At the RPBE level, Zn solute at the Σ7(21-30)[0001] STGB in hcp Ru (A = 0.61 nm² per solute) (remark: the same calculation in r2SCAN missed its lab check) shows a lowest segregation energy, referenced to a substitutional site in bulk Ru (negative values favour segregation) of -0.92 eV.